Computed values

Fe2Ir4GaAl in P4/mmm was studied in GGA-PBEsol (remark: doubtful), where its E_MCA (positive: easy axis, negative: easy plane) equals -0.017 meV/atom and its MAE density (easy axis if positive) equals -0.199 MJ/m³.

Mn₂PtPdNi₂ in #123 (P = 2 GPa) was studied in GGA-PBEsol (remark: doubtful), where its E_MCA (positive: easy axis, negative: easy plane) equals 0.194 meV/atom and its MAE density (easy axis if positive) equals 2.428 MJ/m³.